* the gas-phase dissociative electron attachment e⁻ + SeF3 → SeF2 + F⁻: ωB97M-V//ωB97X-D3(BJ) (remark: not checked against measurements) 0 K thermochemical threshold energy -0.68 eV
* amorphous InGaZnO4 of low density (5.53 g/cm³), O atom (bonded to 3 In and 1 Zn at 1.98 to 2.27 Å), defect-free, quenched sample 5: HSE06 on r2SCAN geometries (remark: such values missed their lab check; a learned potential made the glass; the sign means little, as η is near 1) oxygen-17 quadrupolar coupling C_Q 2.21 MHz
* an adlayer of Cp on Si-terminated Mo3Si(110), 2.03 nm² cell: RPBE//rev-vdW-DF2 (remark: not checked against measurements) adlayer formation energy per adsorbate at 0.5/nm², with gaseous CH₄ and H₂ as reference states 6.85 eV, adlayer formation energy per adsorbate at 1.5/nm², with gaseous CH₄ and H₂ as reference states 6.72 eV, adlayer formation energy per adsorbate at 2.0/nm², with gaseous CH₄ and H₂ as reference states 6.71 eV, adlayer formation energy per adsorbate at 2.5/nm², with gaseous CH₄ and H₂ as reference states 6.81 eV, adlayer formation energy per adsorbate at 3.0/nm², with gaseous CH₄ and H₂ as reference states 6.93 eV, adlayer formation energy per adsorbate at 3.4/nm², with gaseous CH₄ and H₂ as reference states 7.07 eV
* gas-phase reaction WBr6 → WBr5 + Br: a collision-limit estimate on ωB97M(2)//PBE0-D3(BJ) (remark: not checked against measurements; spin-orbit coupling is treated only roughly) upper-bound log10 k(p→∞) at 200 °C, with k in s⁻¹ 3.2, upper-bound log10 k(p→∞) at 300 °C, with k in s⁻¹ 5.7, upper-bound log10 k(p→∞) at 400 °C, with k in s⁻¹ 7.4
* gallium antimonide, Cr_Ga, in the growth that favours it most, with chemical potentials relative to the elements of -0.08 eV for Cr and -0.19 eV for Ga: r2SCAN+rVV10 with HSE06 band edges (remark: an unsure finite-size correction; not checked against measurements) defect formation energy at the valence band maximum (q = 0) 1.44 eV, defect formation energy at the valence band maximum (q = -1) 1.89 eV, defect formation energy at the valence band maximum (q = -2) 2.79 eV, formation energy ΔE_f with the Fermi level at the center of the bandgap 1.44 eV
* SiH3(NMe2) adsorbed on bare W(110), coverage 0.88 per nm², intact: r2SCAN+rVV10 (remark: this method missed its lab check) ΔE_ads (negative means binding) -3.74 eV
* amorphous Ga-Zn oxide (Ga:Zn = 1:1), Zn atom (neighbours O at 1.91, 1.99 and 2.06 Å; nearest metal Zn at 2.87 Å; 1.91 Å from the defect) at an O vacancy (charge +1; the missing O was bonded to 4 Zn; nearest metals Zn at 1.9 Å, Zn at 1.9 Å, Zn at 2.1 Å, Zn at 2.8 Å and Ga at 3.3 Å): r2SCAN meta-GGA (remark: not checked against measurements; a learned potential made the glass; the isotropic part lacks core polarization; this form is never the stable one in HSE06) ⁶⁷Zn isotropic hyperfine parameter A_iso 192 MHz, principal ⁶⁷Zn hyperfine coupling constant of smallest magnitude 184 MHz, ⁶⁷Zn hyperfine principal value (intermediate in magnitude) 189 MHz, largest-magnitude principal value of the ⁶⁷Zn hyperfine tensor 205 MHz
* H-passivated Si(100)-2×1 (one H on every dimer atom) after H-to-Br exchange at an areal density of 5.1 nm⁻², recoil ejection of Br from the surface, kick along the outward normal to the Br atom, which has 1 Br-Si bond to the surface and is outermost, 1.18 nm² cell at 0 K: r2SCAN molecular dynamics (remark: this method missed its lab check on differences between elements' cohesive energies) recoil ejection threshold 4.81 eV, threshold recoil energy / frozen-atom removal energy 1.34
* bare NiAl(110), Mg atom (bonded to 5 C, and to 2 Ni and Al of the surface) of intact adsorbed MgCp2, coverage 1.08 per nm²: PBEsol ΔSCF on r2SCAN+rVV10 geometries (remark: its lab check passed, but had no case like this; partly dissociated, with a bond stretched by over 18%; its calibration, in a metal, may not carry over) Fermi-referenced Mg 2p3/2 XPS binding energy calibrated to a single measured peak 50.26 eV
* gaseous MoCl4(NH2), name: amidotetrachloromolybdenum: ωB97X-D3(BJ) largest chlorine–molybdenum–nitrogen bond angle 116 °
* perovskite SrTiO3 with 1 C for Ti in 4 formula units, stress-free, space group P1, pseudocubic axes a ≤ b ≤ c, single domain at 0 K and fixed strain: DFT-LDA (remark: the same calculation in r2SCAN+rVV10 missed its lab check; the cell is polar, so this may be a frozen ferroelectric's response; omits the quantum motion that keeps real SrTiO3 non-polar) isotropic average of the static dielectric tensor 45.0, static ε_r (E ∥ a) 29.4, zero-frequency dielectric constant for E ∥ b 47.2, static dielectric constant along c 58.3
* interstitial O in amorphous In-Ga-Zn oxide (In:Ga:Zn = 5:1:3), at a site where it rests at charge 0 as a peroxide ion, with O bonded to Ga at 1.87 Å, In at 2.20 Å, and O bonded to Zn at 1.98 Å, Zn at 2.07 Å: HSE06 (relaxed in HSE06) (remark: a learned potential made the glass; not checked against measurements, and a related check on crystals missed; one site in one model) effective U of the defect -0.45 eV